A defect pair of a F substitutional on O and a Ca substitutional on Ga in monoclinic gallium oxide (ground-state configuration in each charge state) was studied in DFT-HSE06 (remark: not checked against measurements), where its lowest principal value of the elastic dipole (positive if it expands the crystal) (charge 0) equals 12.5 eV, its middle principal value of the elastic dipole (positive if it expands the crystal) (charge 0) equals 14.2 eV and its highest principal value of the elastic dipole (positive if it expands the crystal) (charge 0) equals 17.4 eV.
Within DFT-PBEsol, Sb_4 on W(110)-(2×1)-O (0.5 ML, threefold hollow sites) (unreacted with the surface) (remark: the same calculation in r2SCAN+rVV10 missed its lab check; a larger cell may hold a lower, longer shape; the flat form isn't level) is found to have an energy of the heaped or upright form less the flat-lying form of 0.91 eV.
the oxidative addition reaction Pt(CH3)2(CO)2 + HBr → PtH(CH3)2Br(CO)2 in the gas phase was studied in ωB97X-D3(BJ), where its Hirshfeld charge on the Pt in the first reactant equals 0.27 e, its Br-H distance (reacting bond in the second reactant) equals 1.42 Å, its Br-H Mayer bond order (reacting bond in the second reactant) equals 0.99 and its Hirshfeld charge on the Br in the second reactant equals -0.10 e.
Within RPBE on rescaled r²SCAN geometries, decohesion at a (100) layer of manganese atoms substituting for copper in copper (Fm-3m) (Mn areal density 3.92 nm⁻², i.e. 1 per 4 in-plane primitive cells, uncharged cell, interlayer spacing 1.79 Å at the cut) (remark: not checked against measurements) is found to have a change in the rigid work of separation per Mn atom (from the pure crystal's) of 0.14 eV, a peak traction (in rigid separation, estimated at r2SCAN's peak opening) of 18.3 GPa and a relative change in the peak traction (from the pure crystal's, estimated at r2SCAN's peak opening) of 0.5 %.
Within HSE06 ΔSCF on r²SCAN+rVV10 geometries, a C atom (bonded to H, 2 C and Zr; one of 2 alike) of intact adsorbed ZrCp(NMe2)3 on hydroxylated monoclinic ZrO2(-111), with 4.5 bridging OH per nm² (coverage 0.75 per nm²) (remark: its lab check passed, but had no case like this; partly dissociated, with a bond stretched by over 18%; a bond of the surface opens) is found to have a core-level C 1s binding energy (from the vacuum level of the adsorbate-free surface, calibrated to one measured line) of 288.32 eV.
indium arsenide (F-43m) (sheared along [110] on (001), cell otherwise free to relax) was studied in RPBE, where its true shear stress (at 35% shear strain) equals 5.67 GPa.
Within binary-encounter-Bethe (BEB) theory on G0W0 levels//ωB97X-D3(BJ), gaseous ZnMe2(thf) (name: dimethyl(tetrahydrofuran)zinc) (remark: not checked against measurements) is found to have an electron-impact ionization rate coefficient (Maxwellian electrons, kT = 2 eV) of 5e-16 m³/s, an electron-impact ionization rate coefficient (Maxwellian electrons, kT = 3 eV) of 4.1e-15 m³/s, an electron-impact ionization rate coefficient (Maxwellian electrons, kT = 5 eV) of 2.7e-14 m³/s and an electron-impact ionization rate coefficient (Maxwellian electrons, kT = 10 eV) of 1.4e-13 m³/s.
Within r²SCAN+rVV10, the etch step H2O2(g) → H2O (near the surface, with no covalent bond to it) + O (on its neighbour Si and a further Si), with the surface's Si-Si parted (the first reaction of H2O2 near the Ge-Si back bond of (*Si)2(*SiH)GeH) on Si0.5Ge0.5(100)-(2×1) surface, each dimer atom capped by one H (near the site: one Si atom starts bonded to Si at 2.35, Ge at 2.38, Ge at 2.40, Ge at 2.41 Å, 1.22 nm² cell) (remark: not checked against measurements; one random arrangement of the alloy) is found to have an adsorption energy before reaction (negative if bound) of -0.30 eV and a reaction energy (from the separated reactants to the product) of -5.09 eV.
Within DFT-r2SCAN, a Pb substitutional on Cu in cuprous oxide (Pn-3m) (remark: the spin is unsure; this charge state isn't settled) is found to have a local moment on the Pb atom (charge 0, in its PAW sphere) of 0.13 μB.
Within PBE0-D3(BJ)/SMD//B3LYP-D4 with no outer waters, the ligand exchange [Hf(OH)6]²⁻ + C3H6O3 → [Hf(C3H4O3)(OH)4]²⁻ + 2 H2O in water (ligand, in any protonation state: L-lactate) (remark: not checked against measurements, and ωB97M-V/SMD's mean absolute error on binding constants is 9.3 log units) is found to have a log10 of the equilibrium constant at 25 °C of 14.9.
The etch step (*Si)SiF3 + Cl(g) → *Si• + SiClF3(g) (Cl• breaking the last Si-Si back bond; once the site has reacted with 2 F2) on Si(100) 2×1 with both atoms of every dimer bearing one F (cell area 1.18 nm²) was studied in r²SCAN+rVV10 (remark: this method missed its lab check on barriers; a barrierless path may exist; semilocal DFT tends to lower or remove radicals' barriers), where its activation barrier (from the adsorbed state) equals 0.14 eV.
Within r²SCAN ΔSCF on r²SCAN+rVV10 geometries, an F atom (bonded to C; F-C 1.37 Å) of intact adsorbed hexafluorobutadiene on clean m-HfO2(-111) (coverage 0.76 × 10¹⁴ cm⁻²) (remark: its lab check passed, but had no case like this; at best metastable, as a reacted form is lower) is found to have a core-level F 1s binding energy (from the vacuum level of the adsorbate-free surface, calibrated to one measured line) of 691.39 eV.